* Al2O3 on arsenic-terminated (001) In0.5Ga0.5As, As atom (bonded to 1 Al at 2.42 Å, 1 Ga at 2.45 Å and 1 In at 2.62 Å; 4.9 Å from the defect's centre; 0.7 Å into the In0.5Ga0.5As from the interface) at an O vacancy (charge 0; 1.0 Å into the amorphous Al2O3 from the interface) in a stack: HSE06 (remark: one small model of the interface; the alloy is an ordered stand-in; includes a wider rearrangement of the stack) ground-state intrinsic atomic orbital (IAO) charge on the arsenic atom -0.34 e